[LC-ωPBE] dangling bond on a Si atom back-bonded to three Si, near the interface between SiO2 and Si-strained Si0.75Ge0.25(001), 0.8 Å into the Si0.75Ge0.25 from interface 2, total charge 0, reaction: Si• + NH3 → Si-NH2 + H (remark: one path at one site in one model; the bonds that change differ from those named; the released atom ends up bonded, not free; the products have a lower arrangement; not checked against measurements): final-state energy relative to the isolated neutral dangling bond and gas-phase NH3 = 0.68 eV
[r²SCAN+rVV10] SiO2 on Si(110), Si dangling bond (backed by three Si, a centre of the Pb family) near the interface, 0.9 Å into the Si from interface 1, total charge 0, reaction: Si• + NH3 → Si-NH2 + H (remark: one path at one site in one model; the released atom ends up bonded, not free; an end point may not be fully relaxed; not checked against measurements): final-state energy relative to the isolated neutral dangling bond and gas-phase NH3 = 0.13 eV
[HSE06] near-interface Ge dangling bond with three O back-bonds at GeO2/Ge(001), 3.7 Å into the amorphous GeO2 from interface 2, total charge 0, reaction: Ge• + NH3 → Ge-NH2 + H (remark: one path at one site in one model; the bonds that change differ from those named; an end point may not be fully relaxed; the end is hardly a minimum; the products have a lower arrangement; not checked against measurements): final-state energy relative to the isolated neutral dangling bond and gas-phase NH3 = 1.47 eV